clean Mo(110) surface versus an a-SiO₂ surface with 4.1 OH groups per nm², initial uptake of HfCl4 after the inhibitor butylphosphonic acid (100 Pa; a full layer wherever it stays), partial pressure of the precursor: 10 Pa
functional: transition-state theory on optB88-vdW//r2SCAN+rVV10 (no better than guessing on published processes)
remark: r2SCAN+rVV10 missed its lab check on sticking probabilities; first steps on ideal surfaces, not a film's selectivity; one patch of a glass that a learned potential made; the slab has a lower form; this approach missed its lab check on selectivity; uptake on Mo(110) is rough; uptake on SiO2 may be too high
log10 of the uptake rate on Mo(110) over that on SiO2 (150 °C): -16.8
log10 of the uptake rate on Mo(110) over that on SiO2 (250 °C): -14.5